First-principles data

| compound | case | method | remark | ¹⁷O quadrupole coupling constant (C_Q) [MHz] |
|---|---|---|---|---|
| amorphous InGaZnO4 of low density (5.24 g/cm³) | O atom (bonded to 2 In and 2 Zn at 2.03 to 2.29 Å), defect-free, quenched sample 5 | r2SCAN with semicore states | such values missed their lab check; a learned potential made the glass | -1.91 |